Simulation summary

An O atom (bonded to 1 In and 2 Ga at 1.87 to 2.23 Å) in amorphous In-Ga oxide (In:Ga = 1:2) (defect-free, quenched sample 7) was studied in r²SCAN (remark: such values missed their lab check; a learned potential made the glass), where its ¹⁷O NMR quadrupolar coupling parameter C_Q equals 5.45 MHz and its η_Q equals 0.60.
An O atom (bonded to 3 Ga; 2.90 Å from the defect) at interstitial H (charge -1; as a hydroxyl; nearest metals Ga at 2.4 Å, Ga at 2.5 Å, Ga at 2.6 Å, Ga at 2.6 Å and Ga at 2.9 Å) in amorphous Ga-Zn oxide (Ga:Zn = 5:1) was studied in r²SCAN (remark: such values missed their lab check; a learned potential made the glass; metals trap two of the electrons; includes a lasting rearrangement of the glass), where its ¹⁷O NMR quadrupolar coupling parameter C_Q equals 5.52 MHz and its η_Q equals 0.49.
Within LAK on r²SCAN geometries, an O atom (bonded to 2 Ga; 2.88 Å from the defect) at an O vacancy holding one H (charge +1; as H on metal; the missing O was bonded to 2 In, 1 Ga and 1 Zn; nearest metals Ga at 2.1 Å, In at 2.2 Å, Zn at 2.3 Å, In at 2.9 Å and Ga at 3.5 Å) in amorphous phase of In-Ga-Zn-O with 2:3:1 cation stoichiometry (remark: such values missed their lab check; a learned potential made the glass) is found to have a ¹⁷O NMR quadrupolar coupling parameter C_Q of -4.58 MHz.
Within LAK on r²SCAN geometries, an O atom (neighbours Ga at 1.86 Å (which has 4 O), Ga at 1.90 Å (4 O), Ga at 2.03 Å (5 O); 2.52 Å from the defect) at an O vacancy (charge +2; the missing O was bonded to 1 In and 2 Ga; nearest metals Ga at 2.6 Å, In at 2.6 Å, Ga at 2.8 Å, Ga at 3.0 Å and Ga at 3.2 Å) in amorphous phase of In-Ga-Zn-O with 1:4:1 cation stoichiometry (remark: such values missed their lab check; a learned potential made the glass) is found to have a ¹⁷O NMR quadrupolar coupling parameter C_Q of 5.27 MHz and a η_Q of 0.45.
An O atom (bonded to 1 In and 2 Ga at 1.82 to 2.12 Å) in amorphous ternary oxide containing indium and gallium in a mole ratio of 1 to 5 (melt-quench model no. 5, without defects) was studied in r²SCAN (remark: such values missed their lab check; a learned potential made the glass), where its ¹⁷O NMR quadrupolar coupling parameter C_Q equals 3.53 MHz and its η_Q equals 0.76.
An O atom (bonded to 2 In, 1 Ga and 1 Zn; 2.90 Å from the defect) at interstitial H (charge -1; as H on metal; nearest metals Zn at 1.6 Å, In at 1.9 Å, Zn at 2.5 Å, Ga at 3.5 Å and Ga at 3.5 Å) in amorphous InGaZnO4 was studied in r²SCAN (remark: such values missed their lab check; a learned potential made the glass; usually not the lowest form at this charge), where its ¹⁷O NMR quadrupolar coupling parameter C_Q equals 1.68 MHz and its η_Q equals 0.21.
Within r²SCAN, an O atom (neighbours Zn at 1.93 Å (which has 4 O), Zn at 1.97 Å (4 O), Zn at 1.98 Å (4 O), In at 2.40 Å (5 O); 3.06 Å from the defect) at an O vacancy (charge 0; the missing O was bonded to 3 In and 1 Zn; nearest metals Zn at 1.7 Å, In at 2.0 Å, In at 2.2 Å, In at 2.8 Å and Zn at 3.0 Å) in amorphous In-Ga-Zn oxide (In:Ga:Zn = 5:1:3) (remark: such values missed their lab check; a learned potential made the glass; it may ionize in a larger cell) is found to have a ¹⁷O NMR quadrupolar coupling parameter C_Q of 5.34 MHz and a η_Q of 0.49.
Within LAK on r²SCAN geometries, an O atom (bonded to 1 Ga and 2 Zn; to 1 Ga and 3 Zn without the defect; 2.89 Å from the defect) at interstitial H (charge +1; as a hydroxyl; nearest metals Zn at 2.4 Å, Zn at 2.5 Å, Zn at 2.6 Å, Zn at 3.2 Å and Zn at 3.2 Å) in amorphous ternary oxide containing gallium and zinc in a mole ratio of 1 to 2 (remark: such values missed their lab check; a learned potential made the glass) is found to have a ¹⁷O NMR quadrupolar coupling parameter C_Q of 5.26 MHz.
An O atom (neighbours Ga at 1.83 Å (which has 4 O), Zn at 1.94 Å (4 O), Zn at 2.01 Å (5 O); 1.5 Å from the defect) at an O vacancy (charge +2; the missing O was bonded to 4 Zn; nearest metals Zn at 1.8 Å, Zn at 2.1 Å, Zn at 2.4 Å, Zn at 2.5 Å and Ga at 3.0 Å) in amorphous ternary oxide containing gallium and zinc in a mole ratio of 1 to 1 was studied in LAK on r²SCAN geometries (remark: such values missed their lab check; a learned potential made the glass), where its ¹⁷O NMR quadrupolar coupling parameter C_Q equals 5.02 MHz and its η_Q equals 0.56.
An O atom (bonded to 2 Ga; 2.93 Å from the defect) at an O vacancy (charge 0; the missing O was bonded to 3 Ga; nearest metals Ga at 1.4 Å, Ga at 1.6 Å, Ga at 2.0 Å, Zn at 3.4 Å and Ga at 3.5 Å) in amorphous ternary oxide containing gallium and zinc in a mole ratio of 2 to 1 was studied in LAK on r²SCAN geometries (remark: such values missed their lab check; a learned potential made the glass), where its ¹⁷O NMR quadrupolar coupling parameter C_Q equals -5.82 MHz.
An O atom (bonded to 3 Ga at 1.82 to 1.97 Å) in amorphous ternary oxide containing indium and gallium in a mole ratio of 1 to 1 (melt-quench model no. 5, without defects) was studied in r²SCAN (remark: such values missed their lab check; a learned potential made the glass), where its ¹⁷O NMR quadrupolar coupling parameter C_Q equals 4.68 MHz and its η_Q equals 0.46.
Within HSE06 on r²SCAN geometries, an O atom (neighbours Ga at 2.08 Å (which has 4 O), In at 2.09 Å (5 O), In at 2.14 Å (5 O), In at 2.50 Å (6 O); 2.47 Å from the defect) at an O vacancy (charge +2; the missing O was bonded to 1 In, 1 Ga and 1 Zn; nearest metals Ga at 2.2 Å, In at 2.5 Å, Zn at 2.6 Å, In at 3.1 Å and Ga at 3.5 Å) in amorphous phase of In-Ga-Zn-O with 3:2:1 cation stoichiometry (remark: such values missed their lab check; a learned potential made the glass) is found to have a ¹⁷O NMR quadrupolar coupling parameter C_Q of 3.95 MHz and a η_Q of 0.30.
Within r²SCAN, an O atom (bonded to 3 In and 1 Zn at 1.95 to 2.59 Å) in amorphous ternary oxide containing indium and zinc in a mole ratio of 1 to 2 (melt-quench model no. 4, without defects) (remark: such values missed their lab check; a learned potential made the glass) is found to have a ¹⁷O NMR quadrupolar coupling parameter C_Q of 4.01 MHz and a η_Q of 0.38.
An O atom (bonded to 4 In; 3.76 Å from the defect) at interstitial H (charge -1; as H on metal; nearest metals Ga at 1.6 Å, In at 2.3 Å, In at 3.0 Å, Ga at 3.4 Å and In at 3.5 Å) in amorphous ternary oxide containing indium and gallium in a mole ratio of 3 to 1 was studied in r²SCAN (remark: such values missed their lab check; a learned potential made the glass; usually not the lowest form at this charge; includes a lasting rearrangement of the glass), where its ¹⁷O NMR quadrupolar coupling parameter C_Q equals -2.94 MHz and its η_Q equals 0.51.
Within r²SCAN, an O atom (bonded to 1 In and 4 Zn; to 1 In and 3 Zn without the defect; 3.33 Å from the defect) at interstitial H (charge -1; as a hydroxyl; nearest metals In at 2.3 Å, In at 2.5 Å, Zn at 2.5 Å, Zn at 2.6 Å and Zn at 2.7 Å) in amorphous In-Ga-Zn oxide (In:Ga:Zn = 2:1:3) (remark: such values missed their lab check; a learned potential made the glass; metals trap two of the electrons, and in HSE06 such forms are almost never as stable as charge +1) is found to have a ¹⁷O NMR quadrupolar coupling parameter C_Q of -2.05 MHz and a η_Q of 0.74.
An O atom (bonded to 3 Ga at 1.83 to 1.92 Å) in a-Ga2O3 (melt-quench model no. 8, without defects) was studied in r²SCAN (remark: such values missed their lab check; a learned potential made the glass), where its ¹⁷O NMR quadrupolar coupling parameter C_Q equals 4.68 MHz and its η_Q equals 0.41.
Within HSE06 on r²SCAN geometries, an O atom (bonded to 3 In and 1 Zn at 2.02 to 2.37 Å) in amorphous ternary oxide containing indium and zinc in a mole ratio of 1 to 1 (melt-quench model no. 6, without defects) (remark: such values missed their lab check; a learned potential made the glass) is found to have a ¹⁷O NMR quadrupolar coupling parameter C_Q of 3.32 MHz.
Within r²SCAN, an O atom (bonded to 4 In; 2.90 Å from the defect) at an O vacancy (charge +2; the missing O was bonded to 4 In; nearest metals In at 2.3 Å, In at 2.5 Å, In at 2.5 Å, In at 3.1 Å and In at 3.6 Å) in amorphous phase of In-Ga-Zn-O with 10:1:1 cation stoichiometry (remark: such values missed their lab check; a learned potential made the glass) is found to have a ¹⁷O NMR quadrupolar coupling parameter C_Q of -4.30 MHz and a η_Q of 0.34.
Within LAK on r²SCAN geometries, an O atom (bonded to 1 In and 2 Ga; 2.71 Å from the defect) at an O vacancy holding one H (charge +1; as H on metal; the missing O was bonded to 1 In and 2 Ga; nearest metals In at 1.6 Å, Ga at 1.9 Å, Ga at 3.2 Å, In at 3.2 Å and Ga at 3.3 Å) in amorphous In-Ga oxide (In:Ga = 2:1) (remark: such values missed their lab check; a learned potential made the glass; includes a lasting rearrangement of the glass) is found to have a ¹⁷O NMR quadrupolar coupling parameter C_Q of 4.90 MHz.
Within HSE06 on r²SCAN geometries, an O atom (bonded to 2 Ga and 1 Zn at 1.88 to 1.95 Å) in amorphous In-Ga-Zn oxide (In:Ga:Zn = 1:2:1) (defect-free, quenched sample 8) (remark: such values missed their lab check; a learned potential made the glass) is found to have a ¹⁷O NMR quadrupolar coupling parameter C_Q of 4.35 MHz.
Within r²SCAN, an O atom (bonded to 3 In and 1 Zn; 3.76 Å from the defect) at an O vacancy (charge +2; the missing O was bonded to 3 In and 1 Zn; nearest metals Zn at 2.0 Å, In at 2.4 Å, In at 2.5 Å, In at 2.6 Å and In at 3.3 Å) in amorphous ternary oxide containing indium and zinc in a mole ratio of 2 to 1 (remark: such values missed their lab check; a learned potential made the glass) is found to have a ¹⁷O NMR quadrupolar coupling parameter C_Q of -1.71 MHz and a η_Q of 0.64.